Computed values

We ran r²SCAN on HSE06 geometries on a Fe atom occupying a Si lattice site (Fe_Si) in β-silicon nitride (P6₃/m) (charge +1, spin 5/2, about Cs symmetry, nucleus: N with 2 Si at 1.70 to 1.72 Å and 1 Fe at 1.84 Å, 1.84 Å from the atom with the most spin, mean of 2 alike) (remark: a state with opposed spins is lower; not HSE06's ground state; in a test radical the isotropic part was over 25% off the all-electron value) and found that its a_iso(¹⁴N) is 4.11 MHz and its nitrogen-14 anisotropic hyperfine parameter (A∥ − a)/2 is 1.18 MHz.